compound  space group  theory  effective mass of electrons in the (001) plane [mₑ]  electron m* (∥ c) [mₑ]
Eu2SeAt2  R-3m  r²SCAN+rVV10  0.36  8.5